formula & space group & system & theory & remark & result \\
\hline
α-gallium(III) nitride & - & In-Be pair ($\mathrm{In_{Ga}}$–$\mathrm{Be_{Ga}}$), charge -1, atom: Be with 4 N at 1.78 to 1.85 Å, part of the defect & r2SCAN ΔSCF & such values missed their lab check, which had only other elements & Be 1s core-level shift with respect to Be_Ga in the -1 charge state -0.08 eV \\
cubic indium(III) phosphide & F$\bar{4}$3m & H-Be pair ($\mathrm{H_{i}}$–$\mathrm{Be_{In}}$), charge 0, atom: Be with 3 P at 2.15 Å, part of the defect & HSE06 ΔSCF on r2SCAN geometries & such values missed their lab check, which had only other elements; one k-point can split like atoms by about 0.3 eV & Be 1s core-level shift with respect to Be_In in the -1 charge state 0.70 eV \\
4H-SiC & P63mc & Be on C's site, 4H polytype, charge -2, on the C site with 4 Si at 1.89 Å, atom: Be with 4 Si at 1.95 Å, part of the defect & r2SCAN ΔSCF & such values missed their lab check, which had only other elements; metastable, as the same atoms form a lower defect & Be 1s core-level shift with respect to Be_Si in the -2 charge state -4.17 eV \\
CuAu-I ordered In$_{0.5}$Ga$_{0.5}$As & - & vacancy-Be pair ($\mathrm{v_{As}}$–$\mathrm{Be_{Ga}}$), In and Ga in alternate (001) planes (the real alloy is mostly random), charge +2, atom: Be with 3 As at 2.21 to 2.23 Å, part of the defect & r2SCAN ΔSCF & such values missed their lab check, which had only other elements; one k-point can split like atoms by about 0.3 eV & Be 1s core-level shift with respect to Be_Ga in the -1 charge state 0.87 eV \\